Computed values

Within HSE06, the (010) surface of Mg2HgSe3 in Cc (12.7 Å film) is found to have an IP of 6.59 eV. an ordered AlP<sub>0.5</sub>Sb<sub>0.5</sub>(11-20) slab in No. 160 (6.2 Å thick film) was studied in r²SCAN+D3(BJ)-ATM+SOC, where its IP equals 5.27 eV. Within PBEsol, the (010) surface of CeCoC2 in Cc (5.2 Å film) is found to have an IP of 3.23 eV. Within PBEsol, an ordered Hg<sub>0.4</sub>Zn<sub>0.6</sub>S<sub>0.8</sub>Se<sub>0.2</sub>(010) slab in No. 8 (7.9 Å thick film) is found to have an IP of 5.82 eV.